Computed values

r2SCAN+U+rVV10 gives ZnFeSi2O6 in C2/c, #15 a G of 53 GPa and an elastic modulus of 136 GPa.
r2SCAN predicts that Zr3InC2 MAX phase has a G of 104 GPa and an elastic modulus of 253 GPa.